Compound & Case & Functional & Remark & ¹⁷O NMR quadrupolar coupling parameter C_Q [MHz] \\
\hline
InGaZnO4 in a low-density amorphous state at 5.53 g/cm³ & O atom (bonded to 1 In and 2 Ga; 3.18 Å from the defect) at an O vacancy (charge 0; the missing O was bonded to 2 In and 1 Ga; nearest metals In at 1.5 Å, Ga at 1.7 Å, In at 2.5 Å, Zn at 3.2 Å and In at 3.5 Å) & HSE06 on r2SCAN geometries & such values missed their lab check; a learned potential made the glass & 5.41 \\